DFT results

PBEsol+DMFT gives MgMn6Sn6 [P6/mmm] a largest long-lived d-shell local moment in the paramagnetic state of 2.465 μ_B and a max. d-shell μ_inst of 2.917 μ_B. PBEsol+DMFT gives ordered Hf0.5Zr0.5CoNiIn [P-4m2] a largest long-lived d-shell local moment in the paramagnetic state of 0.678 μ_B, a max. d-shell μ_inst of 1.515 μ_B and a quasiparticle mass enhancement 1/Z of 1.958. PBEsol+DMFT gives HfZrTiPtAu2Al3 [Pm] a largest long-lived d-shell local moment in the paramagnetic state of 0.154 μ_B, a max. d-shell μ_inst of 1.615 μ_B and a quasiparticle mass enhancement 1/Z of 1.079. PBEsol+DMFT gives Ti3Rh [Cmcm] a largest long-lived d-shell local moment in the paramagnetic state of 0.183 μ_B, a max. d-shell μ_inst of 1.680 μ_B and a quasiparticle mass enhancement 1/Z of 1.200. PBEsol+DMFT gives Ge_Al in IrCoPtAl [P4mm] (25% Ge) a largest long-lived d-shell local moment in the paramagnetic state of 1.685 μ_B and a max. d-shell μ_inst of 1.952 μ_B. PBEsol+DMFT gives Rb2CrF5 [P4/mmm] a largest long-lived d-shell local moment in the paramagnetic state of 2.925 μ_B and a max. d-shell μ_inst of 3.008 μ_B. PBEsol+DMFT predicts that W2NiP3 [C2/m] has a largest long-lived d-shell local moment in the paramagnetic state of 0.052 μ_B, a max. d-shell μ_inst of 0.999 μ_B and a quasiparticle mass enhancement 1/Z of 1.067. PBEsol+DMFT predicts that a (110) film of Rb2MnCu2Te4 (about 8 Å thick (on the ordered crystal's own axes), with S for the outermost Te) has a largest long-lived d-shell local moment in the paramagnetic state of 3.665 μ_B and a max. d-shell μ_inst of 3.857 μ_B. PBEsol+DMFT predicts that Ru2CoPtAl4 [Cmmm] has a largest long-lived d-shell local moment in the paramagnetic state of 0.230 μ_B and a max. d-shell μ_inst of 1.360 μ_B. PBEsol+DMFT gives the Tl2RuCl2Br4(001) surface [C2/m] (5.8 Å film) a largest long-lived d-shell local moment in the paramagnetic state of 1.720 μ_B and a max. d-shell μ_inst of 2.119 μ_B. PBEsol+DMFT gives the (100) surface of MgFe4Sn6 [I-42m] (9.8 Å film) a largest long-lived d-shell local moment in the paramagnetic state of 2.317 μ_B and a max. d-shell μ_inst of 2.584 μ_B. PBEsol+DMFT predicts that TiVSn2S8 [C2/m] has a largest long-lived d-shell local moment in the paramagnetic state of 1.081 μ_B and a max. d-shell μ_inst of 1.907 μ_B. PBEsol+DMFT predicts that MnHfSb2 [P-3m1] has a largest long-lived d-shell local moment in the paramagnetic state of 3.114 μ_B and a max. d-shell μ_inst of 3.341 μ_B. PBEsol+DMFT gives a neutral H interstitial in RuPb3O6 [Cmc21] (40-atom cell) a largest long-lived d-shell local moment in the paramagnetic state of 1.284 μ_B and a max. d-shell μ_inst of 1.968 μ_B. PBEsol+DMFT gives Ru3Co5 [Cmm2] a largest long-lived d-shell local moment in the paramagnetic state of 0.579 μ_B and a max. d-shell μ_inst of 1.601 μ_B. PBEsol+DMFT predicts that neutral Sr_La in SrLaTi2O6 [Pmn21] (40-atom cell) has a largest long-lived d-shell local moment in the paramagnetic state of 0.200 μ_B and a max. d-shell μ_inst of 1.260 μ_B.